DFT results

According to r²SCAN+rVV10//rev-vdW-DF2, the reaction Ru(cymene)(chd)* → Ru(cyclo[C(CH(CH2)(CH3))CHCHC(CH3)CHCH])(chd)* + H* on Ru(10-15) (chd: 1,3-cyclohexadiene, cymene: p-cymene) (remark: this method puts whole depositions too far uphill) has a reaction energy for separately adsorbed reactants and products of -0.01 eV.

According to r²SCAN+rVV10, the reaction Ru(tmm)(CO)3 → C7H5O3Ru* + H* (by C-H scission; Ru(tmm)(CO)3 = tricarbonyl(trimethylenemethane)ruthenium) at a full inhibitor layer of acetic acid (bound by AcOH → C2H3O* + O* + ½ H2; 3.9 per nm²), less one molecule per cell, on bare Mo(110) (1.54 nm² cell) (remark: not checked against measurements; no path to this product was searched) has an energy of the adsorbed products relative to the separated reactants of -0.87 eV.